Simulation summary

Ga4P3N in P-43m was studied in WC (remark: doubtful: it includes the strain energy of another functional's geometry), where its excess enthalpy over a mechanical mixture of F-43m GaN and F-43m GaP equals 145.7 meV/atom.
Ga2PN in P-4m2 was studied in optB88-vdW, where its excess enthalpy over a mechanical mixture of F-43m GaN and F-43m GaP equals 227.3 meV/atom.